Calculated properties

GLLB-SC gives rhombohedral Tl2PbGeBr6 in R3, No. 146 a theoretical band gap of 3.5 eV.
DFT (PBEsol) predicts that trigonal RbPtO6I in P312, No. 149 (on the lattice of KPtO6I) has a static relative permittivity of 7.